Simulation summary

When Na3CuBr4 (P-43m) is calculated with r2SCAN meta-GGA, the average electron effective mass is 0.36 m₀.

We ran SevenNet-l3i5 (machine-learned potential) on ordered Hf<sub>0.5</sub>Ti<sub>0.5</sub>MoSi<sub>4</sub> (#6) and found that its Voigt–Reuss–Hill shear modulus is 48.73 GPa, its VRH-averaged elastic modulus E is 134.1 GPa, its isotropic Poisson ratio (VRH) is 0.376, its longitudinal wave velocity of the polycrystalline aggregate is 6.346 km/s, its v<sub>t</sub> (polycrystal) is 2.827 km/s and its elastic-constant Debye temperature T<sub>D</sub> is 388.6 K.

When K<sub>2</sub>Br<sub>3</sub> (#167) (at 2 GPa) is calculated with DFT (PBEsol) (remark: doubtful), the DOS within ~0.2 eV of E<sub>F</sub> is 0.648 states/eV per atom.

When delta-WN (P-6m2) (-0.8% biaxial strain in the (0001) plane) is calculated with revPBE, the DOS within ~0.2 eV of E<sub>F</sub> is 0.504 states/eV per atom and the mean Fermi velocity ⟨v<sub>F</sub>⟩ is 7.244 10⁵ m/s.